DFT results

* InGa2N3 (space group Imm2), temperature: 300: Boltzmann equation in PET-MAD, on a structure that the potential relaxed and DFT didn't share of the lattice thermal conductivity that is tunnelling between modes at 300 K by the Boltzmann equation in a learned potential 0.00 %, share of the heat-carrying phonons' scattering that is by four-phonon collisions at 300 K by the Boltzmann equation in a learned potential 5.0 %, free path beyond which half of the heat is carried at 300 K by the Boltzmann equation in a learned potential 193.6 nm, lattice thermal conductivity along a at 300 K by the Boltzmann equation in a learned potential 96.66 W/(m K), lattice thermal conductivity along b at 300 K by the Boltzmann equation in a learned potential 64.88 W/(m K), lattice thermal conductivity along c at 300 K by the Boltzmann equation in a learned potential 71.30 W/(m K)
* Lu4HfGe2O12 (space group C2/m), temperature: 300: Boltzmann equation in PET-MAD, on a structure that the potential relaxed and DFT didn't share of the lattice thermal conductivity that is tunnelling between modes at 300 K by the Boltzmann equation in a learned potential 3.96 %, share of the heat-carrying phonons' scattering that is by four-phonon collisions at 300 K by the Boltzmann equation in a learned potential 3.5 %, free path beyond which half of the heat is carried at 300 K by the Boltzmann equation in a learned potential 71.9 nm, lattice thermal conductivity along a at 300 K by the Boltzmann equation in a learned potential 12.10 W/(m K), lattice thermal conductivity along b at 300 K by the Boltzmann equation in a learned potential 11.98 W/(m K), lattice thermal conductivity along c at 300 K by the Boltzmann equation in a learned potential 9.87 W/(m K)
* HfB$_{4}$O$_{8}$ (space group P$\bar{3}$1m), temperature: 300: Boltzmann equation in PET-MAD, on a structure that the potential relaxed and DFT didn't share of the lattice thermal conductivity that is tunnelling between modes at 300 K by the Boltzmann equation in a learned potential 4.06 %, share of the heat-carrying phonons' scattering that is by four-phonon collisions at 300 K by the Boltzmann equation in a learned potential 3.6 %, free path beyond which half of the heat is carried at 300 K by the Boltzmann equation in a learned potential 15.7 nm, lattice thermal conductivity along a at 300 K by the Boltzmann equation in a learned potential 14.04 W/(m K), lattice thermal conductivity along b at 300 K by the Boltzmann equation in a learned potential 14.04 W/(m K), lattice thermal conductivity along c at 300 K by the Boltzmann equation in a learned potential 14.74 W/(m K)
* HoCo3O6 (space group Cmcm), temperature: 300: Boltzmann equation in PET-OMat, on a structure that the potential relaxed and DFT didn't share of the lattice thermal conductivity that is tunnelling between modes at 300 K by the Boltzmann equation in a learned potential 1.46 %, share of the heat-carrying phonons' scattering that is by four-phonon collisions at 300 K by the Boltzmann equation in a learned potential 3.3 %, free path beyond which half of the heat is carried at 300 K by the Boltzmann equation in a learned potential 28.5 nm, lattice thermal conductivity along a at 300 K by the Boltzmann equation in a learned potential 26.23 W/(m K), lattice thermal conductivity along b at 300 K by the Boltzmann equation in a learned potential 31.65 W/(m K), lattice thermal conductivity along c at 300 K by the Boltzmann equation in a learned potential 11.27 W/(m K)
* ZrCl$_{2}$ (space group P6$_{3}$/mmc), temperature: 300: Boltzmann equation in PET-MAD, on a structure that the potential relaxed and DFT didn't share of the lattice thermal conductivity that is tunnelling between modes at 300 K by the Boltzmann equation in a learned potential 0.00 %, share of the heat-carrying phonons' scattering that is by four-phonon collisions at 300 K by the Boltzmann equation in a learned potential 5.0 %, free path beyond which half of the heat is carried at 300 K by the Boltzmann equation in a learned potential 71.9 nm, lattice thermal conductivity along a at 300 K by the Boltzmann equation in a learned potential 34.30 W/(m K), lattice thermal conductivity along b at 300 K by the Boltzmann equation in a learned potential 34.30 W/(m K), lattice thermal conductivity along c at 300 K by the Boltzmann equation in a learned potential 0.93 W/(m K)
* SrCu$_{2}$O$_{4}$ (space group Fmmm), temperature: 300: Boltzmann equation in PET-MAD, on a structure that the potential relaxed and DFT didn't share of the lattice thermal conductivity that is tunnelling between modes at 300 K by the Boltzmann equation in a learned potential 2.00 %, share of the heat-carrying phonons' scattering that is by four-phonon collisions at 300 K by the Boltzmann equation in a learned potential 11.0 %, free path beyond which half of the heat is carried at 300 K by the Boltzmann equation in a learned potential 22.2 nm, lattice thermal conductivity along a at 300 K by the Boltzmann equation in a learned potential 4.62 W/(m K), lattice thermal conductivity along b at 300 K by the Boltzmann equation in a learned potential 4.90 W/(m K), lattice thermal conductivity along c at 300 K by the Boltzmann equation in a learned potential 32.34 W/(m K)
* PbAl$_{2}$Si$_{2}$O$_{8}$ (space group C2/c), temperature: 300: Boltzmann equation in PET-MAD, on a structure that the potential relaxed and DFT didn't share of the lattice thermal conductivity that is tunnelling between modes at 300 K by the Boltzmann equation in a learned potential 55.56 %, share of the heat-carrying phonons' scattering that is by four-phonon collisions at 300 K by the Boltzmann equation in a learned potential 13.4 %, free path beyond which half of the heat is carried at 300 K by the Boltzmann equation in a learned potential 1.2 nm, lattice thermal conductivity along a at 300 K by the Boltzmann equation in a learned potential 1.23 W/(m K), lattice thermal conductivity along b at 300 K by the Boltzmann equation in a learned potential 1.10 W/(m K), lattice thermal conductivity along c at 300 K by the Boltzmann equation in a learned potential 1.51 W/(m K)
* ZnO (space group P6$_{3}$mc), temperature: 300, grain: 20: Boltzmann equation in PET-OMat, on a structure that the potential relaxed and DFT didn't share of the lattice thermal conductivity that is tunnelling between modes at 300 K by the Boltzmann equation in a learned potential 0.25 %, share of the heat-carrying phonons' scattering that is by four-phonon collisions at 300 K by the Boltzmann equation in a learned potential 14.9 %, free path beyond which half of the heat is carried at 300 K by the Boltzmann equation in a learned potential 167.0 nm, lattice thermal conductivity along a at 300 K by the Boltzmann equation in a learned potential 45.62 W/(m K), lattice thermal conductivity along b at 300 K by the Boltzmann equation in a learned potential 45.62 W/(m K), lattice thermal conductivity along c at 300 K by the Boltzmann equation in a learned potential 41.87 W/(m K); vs measured: ZnO (wurtzite, P63mc): thermal conductivity 60 W/(m K) (in the basal plane), thermal conductivity 69 W/(m K) (along c)
* Zn$_{2}$AsN$_{3}$ (space group Cmc2$_{1}$), temperature: 300: Boltzmann equation in PET-MAD, on a structure that the potential relaxed and DFT didn't share of the lattice thermal conductivity that is tunnelling between modes at 300 K by the Boltzmann equation in a learned potential 0.61 %, share of the heat-carrying phonons' scattering that is by four-phonon collisions at 300 K by the Boltzmann equation in a learned potential 5.0 %, free path beyond which half of the heat is carried at 300 K by the Boltzmann equation in a learned potential 300.1 nm, lattice thermal conductivity along a at 300 K by the Boltzmann equation in a learned potential 39.72 W/(m K), lattice thermal conductivity along b at 300 K by the Boltzmann equation in a learned potential 40.54 W/(m K), lattice thermal conductivity along c at 300 K by the Boltzmann equation in a learned potential 42.37 W/(m K)
* Zn2Mo3O8 (space group P63mc), temperature: 300: Boltzmann equation in PET-MAD, on a structure that the potential relaxed and DFT didn't share of the lattice thermal conductivity that is tunnelling between modes at 300 K by the Boltzmann equation in a learned potential 3.19 %, share of the heat-carrying phonons' scattering that is by four-phonon collisions at 300 K by the Boltzmann equation in a learned potential 5.4 %, free path beyond which half of the heat is carried at 300 K by the Boltzmann equation in a learned potential 53.0 nm, lattice thermal conductivity along a at 300 K by the Boltzmann equation in a learned potential 10.87 W/(m K), lattice thermal conductivity along b at 300 K by the Boltzmann equation in a learned potential 10.87 W/(m K), lattice thermal conductivity along c at 300 K by the Boltzmann equation in a learned potential 6.24 W/(m K)
* PdO (space group P4$_{2}$/mmc), temperature: 300: Boltzmann equation in PET-MAD, on a structure that the potential relaxed and DFT didn't share of the lattice thermal conductivity that is tunnelling between modes at 300 K by the Boltzmann equation in a learned potential 0.16 %, share of the heat-carrying phonons' scattering that is by four-phonon collisions at 300 K by the Boltzmann equation in a learned potential 8.6 %, free path beyond which half of the heat is carried at 300 K by the Boltzmann equation in a learned potential 115.4 nm, lattice thermal conductivity along a at 300 K by the Boltzmann equation in a learned potential 70.49 W/(m K), lattice thermal conductivity along b at 300 K by the Boltzmann equation in a learned potential 70.49 W/(m K), lattice thermal conductivity along c at 300 K by the Boltzmann equation in a learned potential 79.65 W/(m K)
* FeAl2P3O12 (space group R-3c), temperature: 300: Boltzmann equation in PET-OMat, on a structure that the potential relaxed and DFT didn't share of the lattice thermal conductivity that is tunnelling between modes at 300 K by the Boltzmann equation in a learned potential 11.19 %, share of the heat-carrying phonons' scattering that is by four-phonon collisions at 300 K by the Boltzmann equation in a learned potential 5.1 %, free path beyond which half of the heat is carried at 300 K by the Boltzmann equation in a learned potential 48.7 nm, lattice thermal conductivity along a at 300 K by the Boltzmann equation in a learned potential 6.33 W/(m K), lattice thermal conductivity along b at 300 K by the Boltzmann equation in a learned potential 6.33 W/(m K), lattice thermal conductivity along c at 300 K by the Boltzmann equation in a learned potential 5.85 W/(m K)
* LiGaAl$_{2}$SnAs$_{4}$ (space group R3m), temperature: 300: Boltzmann equation in PET-MAD, on a structure that the potential relaxed and DFT didn't share of the lattice thermal conductivity that is tunnelling between modes at 300 K by the Boltzmann equation in a learned potential 0.72 %, share of the heat-carrying phonons' scattering that is by four-phonon collisions at 300 K by the Boltzmann equation in a learned potential 10.6 %, free path beyond which half of the heat is carried at 300 K by the Boltzmann equation in a learned potential 62.3 nm, lattice thermal conductivity along a at 300 K by the Boltzmann equation in a learned potential 15.02 W/(m K), lattice thermal conductivity along b at 300 K by the Boltzmann equation in a learned potential 15.02 W/(m K), lattice thermal conductivity along c at 300 K by the Boltzmann equation in a learned potential 1.88 W/(m K)
* LaAcAl$_{2}$O$_{6}$ (space group P4/mmm), temperature: 300: Boltzmann equation in PET-MAD, on a structure that the potential relaxed and DFT didn't share of the lattice thermal conductivity that is tunnelling between modes at 300 K by the Boltzmann equation in a learned potential 5.00 %, share of the heat-carrying phonons' scattering that is by four-phonon collisions at 300 K by the Boltzmann equation in a learned potential 5.0 %, free path beyond which half of the heat is carried at 300 K by the Boltzmann equation in a learned potential 7.6 nm, lattice thermal conductivity along a at 300 K by the Boltzmann equation in a learned potential 11.88 W/(m K), lattice thermal conductivity along b at 300 K by the Boltzmann equation in a learned potential 11.88 W/(m K), lattice thermal conductivity along c at 300 K by the Boltzmann equation in a learned potential 12.37 W/(m K)
* CaHg2As2 (space group I41/amd), temperature: 300: Boltzmann equation in PET-MAD, on a structure that the potential relaxed and DFT didn't share of the lattice thermal conductivity that is tunnelling between modes at 300 K by the Boltzmann equation in a learned potential 9.19 %, share of the heat-carrying phonons' scattering that is by four-phonon collisions at 300 K by the Boltzmann equation in a learned potential 20.8 %, free path beyond which half of the heat is carried at 300 K by the Boltzmann equation in a learned potential 13.2 nm, lattice thermal conductivity along a at 300 K by the Boltzmann equation in a learned potential 1.34 W/(m K), lattice thermal conductivity along b at 300 K by the Boltzmann equation in a learned potential 1.34 W/(m K), lattice thermal conductivity along c at 300 K by the Boltzmann equation in a learned potential 0.85 W/(m K)
* orthorhombic CdSnN$_{2}$, temperature: 300: Boltzmann equation in PET-MAD, on a structure that the potential relaxed and DFT didn't share of the lattice thermal conductivity that is tunnelling between modes at 300 K by the Boltzmann equation in a learned potential 0.43 %, share of the heat-carrying phonons' scattering that is by four-phonon collisions at 300 K by the Boltzmann equation in a learned potential 7.5 %, free path beyond which half of the heat is carried at 300 K by the Boltzmann equation in a learned potential 231.9 nm, lattice thermal conductivity along a at 300 K by the Boltzmann equation in a learned potential 29.37 W/(m K), lattice thermal conductivity along b at 300 K by the Boltzmann equation in a learned potential 30.06 W/(m K), lattice thermal conductivity along c at 300 K by the Boltzmann equation in a learned potential 33.32 W/(m K)
* m-LaVO$_{4}$, temperature: 300: Boltzmann equation in PET-MAD, on a structure that the potential relaxed and DFT didn't share of the lattice thermal conductivity that is tunnelling between modes at 300 K by the Boltzmann equation in a learned potential 21.82 %, share of the heat-carrying phonons' scattering that is by four-phonon collisions at 300 K by the Boltzmann equation in a learned potential 6.8 %, free path beyond which half of the heat is carried at 300 K by the Boltzmann equation in a learned potential 7.2 nm, lattice thermal conductivity along a at 300 K by the Boltzmann equation in a learned potential 1.98 W/(m K), lattice thermal conductivity along b at 300 K by the Boltzmann equation in a learned potential 1.83 W/(m K), lattice thermal conductivity along c at 300 K by the Boltzmann equation in a learned potential 2.25 W/(m K)
* AgCu$_{3}$NiTa$_{3}$O$_{12}$ (space group R$\bar{3}$), temperature: 300: Boltzmann equation in PET-OMat, on a structure that the potential relaxed and DFT didn't share of the lattice thermal conductivity that is tunnelling between modes at 300 K by the Boltzmann equation in a learned potential 15.08 %, share of the heat-carrying phonons' scattering that is by four-phonon collisions at 300 K by the Boltzmann equation in a learned potential 11.0 %, free path beyond which half of the heat is carried at 300 K by the Boltzmann equation in a learned potential 9.0 nm, lattice thermal conductivity along a at 300 K by the Boltzmann equation in a learned potential 3.85 W/(m K), lattice thermal conductivity along b at 300 K by the Boltzmann equation in a learned potential 3.85 W/(m K), lattice thermal conductivity along c at 300 K by the Boltzmann equation in a learned potential 4.22 W/(m K)
* ZnAlON (space group Pmm2), temperature: 300, grain: 20: Boltzmann equation in PET-MAD, on a structure that the potential relaxed and DFT didn't share of the lattice thermal conductivity that is tunnelling between modes at 300 K by the Boltzmann equation in a learned potential 0.22 %, share of the heat-carrying phonons' scattering that is by four-phonon collisions at 300 K by the Boltzmann equation in a learned potential 7.2 %, free path beyond which half of the heat is carried at 300 K by the Boltzmann equation in a learned potential 134.4 nm, lattice thermal conductivity along a at 300 K by the Boltzmann equation in a learned potential 51.23 W/(m K), lattice thermal conductivity along b at 300 K by the Boltzmann equation in a learned potential 61.72 W/(m K), lattice thermal conductivity along c at 300 K by the Boltzmann equation in a learned potential 33.50 W/(m K)
* Be$_{2}$GeO$_{4}$ (space group R$\bar{3}$), temperature: 300: Boltzmann equation in PET-MAD, on a structure that the potential relaxed and DFT didn't share of the lattice thermal conductivity that is tunnelling between modes at 300 K by the Boltzmann equation in a learned potential 1.75 %, share of the heat-carrying phonons' scattering that is by four-phonon collisions at 300 K by the Boltzmann equation in a learned potential 2.9 %, free path beyond which half of the heat is carried at 300 K by the Boltzmann equation in a learned potential 230.8 nm, lattice thermal conductivity along a at 300 K by the Boltzmann equation in a learned potential 25.80 W/(m K), lattice thermal conductivity along b at 300 K by the Boltzmann equation in a learned potential 25.80 W/(m K), lattice thermal conductivity along c at 300 K by the Boltzmann equation in a learned potential 38.23 W/(m K)
* Cs$_{2}$KScB$_{2}$O$_{6}$ (space group P2$_{1}$), temperature: 300: Boltzmann equation in PET-MAD, on a structure that the potential relaxed and DFT didn't share of the lattice thermal conductivity that is tunnelling between modes at 300 K by the Boltzmann equation in a learned potential 40.99 %, share of the heat-carrying phonons' scattering that is by four-phonon collisions at 300 K by the Boltzmann equation in a learned potential 22.0 %, free path beyond which half of the heat is carried at 300 K by the Boltzmann equation in a learned potential 9.0 nm, lattice thermal conductivity along a at 300 K by the Boltzmann equation in a learned potential 0.68 W/(m K), lattice thermal conductivity along b at 300 K by the Boltzmann equation in a learned potential 0.64 W/(m K), lattice thermal conductivity along c at 300 K by the Boltzmann equation in a learned potential 0.50 W/(m K)
* TiNI (space group Pmmn), temperature: 300: Boltzmann equation in PET-MAD, on a structure that the potential relaxed and DFT didn't share of the lattice thermal conductivity that is tunnelling between modes at 300 K by the Boltzmann equation in a learned potential 1.00 %, share of the heat-carrying phonons' scattering that is by four-phonon collisions at 300 K by the Boltzmann equation in a learned potential 10.0 %, free path beyond which half of the heat is carried at 300 K by the Boltzmann equation in a learned potential 30.9 nm, lattice thermal conductivity along a at 300 K by the Boltzmann equation in a learned potential 14.63 W/(m K), lattice thermal conductivity along b at 300 K by the Boltzmann equation in a learned potential 15.14 W/(m K), lattice thermal conductivity along c at 300 K by the Boltzmann equation in a learned potential 1.30 W/(m K)
* Cd$_{3}$V$_{2}$O$_{8}$ (space group P2$_{1}$/c), temperature: 300: Boltzmann equation in PET-MAD, on a structure that the potential relaxed and DFT didn't share of the lattice thermal conductivity that is tunnelling between modes at 300 K by the Boltzmann equation in a learned potential 60.88 %, share of the heat-carrying phonons' scattering that is by four-phonon collisions at 300 K by the Boltzmann equation in a learned potential 20.7 %, free path beyond which half of the heat is carried at 300 K by the Boltzmann equation in a learned potential 2.0 nm, lattice thermal conductivity along a at 300 K by the Boltzmann equation in a learned potential 0.81 W/(m K), lattice thermal conductivity along b at 300 K by the Boltzmann equation in a learned potential 0.76 W/(m K), lattice thermal conductivity along c at 300 K by the Boltzmann equation in a learned potential 1.00 W/(m K)
* Li$_{5}$BaYCdBiSb$_{3}$ (space group P3m1), temperature: 300: Boltzmann equation in PET-MAD, on a structure that the potential relaxed and DFT didn't share of the lattice thermal conductivity that is tunnelling between modes at 300 K by the Boltzmann equation in a learned potential 19.74 %, share of the heat-carrying phonons' scattering that is by four-phonon collisions at 300 K by the Boltzmann equation in a learned potential 13.1 %, free path beyond which half of the heat is carried at 300 K by the Boltzmann equation in a learned potential 17.6 nm, lattice thermal conductivity along a at 300 K by the Boltzmann equation in a learned potential 0.97 W/(m K), lattice thermal conductivity along b at 300 K by the Boltzmann equation in a learned potential 0.97 W/(m K), lattice thermal conductivity along c at 300 K by the Boltzmann equation in a learned potential 0.61 W/(m K)
* Cs2InGaTe4 (space group C2/c), temperature: 300: Boltzmann equation in PET-MAD, on a structure that the potential relaxed and DFT didn't share of the lattice thermal conductivity that is tunnelling between modes at 300 K by the Boltzmann equation in a learned potential 41.20 %, share of the heat-carrying phonons' scattering that is by four-phonon collisions at 300 K by the Boltzmann equation in a learned potential 14.7 %, free path beyond which half of the heat is carried at 300 K by the Boltzmann equation in a learned potential 14.9 nm, lattice thermal conductivity along a at 300 K by the Boltzmann equation in a learned potential 0.30 W/(m K), lattice thermal conductivity along b at 300 K by the Boltzmann equation in a learned potential 0.28 W/(m K), lattice thermal conductivity along c at 300 K by the Boltzmann equation in a learned potential 0.19 W/(m K)
* Cu9Cd3SnSb3S13 (space group R3), temperature: 300: Boltzmann equation in PET-MAD, on a structure that the potential relaxed and DFT didn't share of the lattice thermal conductivity that is tunnelling between modes at 300 K by the Boltzmann equation in a learned potential 46.13 %, share of the heat-carrying phonons' scattering that is by four-phonon collisions at 300 K by the Boltzmann equation in a learned potential 16.3 %, free path beyond which half of the heat is carried at 300 K by the Boltzmann equation in a learned potential 14.7 nm, lattice thermal conductivity along a at 300 K by the Boltzmann equation in a learned potential 0.48 W/(m K), lattice thermal conductivity along b at 300 K by the Boltzmann equation in a learned potential 0.48 W/(m K), lattice thermal conductivity along c at 300 K by the Boltzmann equation in a learned potential 0.53 W/(m K)
* Y$_{4}$Cu$_{2}$O$_{7}$ (space group C2/m), temperature: 300: Boltzmann equation in PET-MAD, on a structure that the potential relaxed and DFT didn't share of the lattice thermal conductivity that is tunnelling between modes at 300 K by the Boltzmann equation in a learned potential 6.76 %, share of the heat-carrying phonons' scattering that is by four-phonon collisions at 300 K by the Boltzmann equation in a learned potential 8.5 %, free path beyond which half of the heat is carried at 300 K by the Boltzmann equation in a learned potential 77.1 nm, lattice thermal conductivity along a at 300 K by the Boltzmann equation in a learned potential 6.66 W/(m K), lattice thermal conductivity along b at 300 K by the Boltzmann equation in a learned potential 6.48 W/(m K), lattice thermal conductivity along c at 300 K by the Boltzmann equation in a learned potential 6.82 W/(m K)
* KGaAl$_{2}$SnP$_{4}$ (space group P3m1), temperature: 300: Boltzmann equation in PET-MAD, on a structure that the potential relaxed and DFT didn't share of the lattice thermal conductivity that is tunnelling between modes at 300 K by the Boltzmann equation in a learned potential 0.96 %, share of the heat-carrying phonons' scattering that is by four-phonon collisions at 300 K by the Boltzmann equation in a learned potential 9.9 %, free path beyond which half of the heat is carried at 300 K by the Boltzmann equation in a learned potential 34.1 nm, lattice thermal conductivity along a at 300 K by the Boltzmann equation in a learned potential 12.61 W/(m K), lattice thermal conductivity along b at 300 K by the Boltzmann equation in a learned potential 12.61 W/(m K), lattice thermal conductivity along c at 300 K by the Boltzmann equation in a learned potential 2.71 W/(m K)
* BaAlSiH (space group P3m1), temperature: 300: Boltzmann equation in PET-MAD, on a structure that the potential relaxed and DFT didn't share of the lattice thermal conductivity that is tunnelling between modes at 300 K by the Boltzmann equation in a learned potential 0.65 %, share of the heat-carrying phonons' scattering that is by four-phonon collisions at 300 K by the Boltzmann equation in a learned potential 9.9 %, free path beyond which half of the heat is carried at 300 K by the Boltzmann equation in a learned potential 99.6 nm, lattice thermal conductivity along a at 300 K by the Boltzmann equation in a learned potential 11.31 W/(m K), lattice thermal conductivity along b at 300 K by the Boltzmann equation in a learned potential 11.31 W/(m K), lattice thermal conductivity along c at 300 K by the Boltzmann equation in a learned potential 7.74 W/(m K)
* Lu$_{2}$MgO$_{4}$ (space group Fd$\bar{3}$m), temperature: 300: Boltzmann equation in PET-OMat, on a structure that the potential relaxed and DFT didn't share of the lattice thermal conductivity that is tunnelling between modes at 300 K by the Boltzmann equation in a learned potential 4.05 %, share of the heat-carrying phonons' scattering that is by four-phonon collisions at 300 K by the Boltzmann equation in a learned potential 3.4 %, free path beyond which half of the heat is carried at 300 K by the Boltzmann equation in a learned potential 114.5 nm, lattice thermal conductivity along a at 300 K by the Boltzmann equation in a learned potential 12.47 W/(m K), lattice thermal conductivity along b at 300 K by the Boltzmann equation in a learned potential 12.47 W/(m K), lattice thermal conductivity along c at 300 K by the Boltzmann equation in a learned potential 12.47 W/(m K)
* KFePtO$_{4}$ (space group P2$_{1}$/m), temperature: 300: Boltzmann equation in PET-OMat, on a structure that the potential relaxed and DFT didn't share of the lattice thermal conductivity that is tunnelling between modes at 300 K by the Boltzmann equation in a learned potential 4.44 %, share of the heat-carrying phonons' scattering that is by four-phonon collisions at 300 K by the Boltzmann equation in a learned potential 6.6 %, free path beyond which half of the heat is carried at 300 K by the Boltzmann equation in a learned potential 17.8 nm, lattice thermal conductivity along a at 300 K by the Boltzmann equation in a learned potential 4.84 W/(m K), lattice thermal conductivity along b at 300 K by the Boltzmann equation in a learned potential 10.50 W/(m K), lattice thermal conductivity along c at 300 K by the Boltzmann equation in a learned potential 1.85 W/(m K)
* Rb3CuSiTe4 (space group Cm), temperature: 300: Boltzmann equation in PET-MAD, on a structure that the potential relaxed and DFT didn't share of the lattice thermal conductivity that is tunnelling between modes at 300 K by the Boltzmann equation in a learned potential 22.93 %, share of the heat-carrying phonons' scattering that is by four-phonon collisions at 300 K by the Boltzmann equation in a learned potential 14.9 %, free path beyond which half of the heat is carried at 300 K by the Boltzmann equation in a learned potential 9.2 nm, lattice thermal conductivity along a at 300 K by the Boltzmann equation in a learned potential 0.34 W/(m K), lattice thermal conductivity along b at 300 K by the Boltzmann equation in a learned potential 0.27 W/(m K), lattice thermal conductivity along c at 300 K by the Boltzmann equation in a learned potential 0.43 W/(m K)